Q: What does HSE06 give for S on O's site in alpha-Al2O3 (space group R-3c) (net spin 1 μB at charge +5 and 0 μB at charge +4) (remark: it has rearranged away from the named sites; an unsure charge correction)?
A: The (5+/4+) charge transition level above the VBM is 1.02 eV and the (5+/4+) charge transition level below the CBM is 7.10 eV.

Q: What does G0W0@r²SCAN + r²SCAN relaxation energies give for Cd on Si's site in 3C-SiC (space group F-43m) (remark: not converged with the cell's size; not checked against measurements)?
A: The (1-/2-) charge transition level above the VBM is 1.65 eV.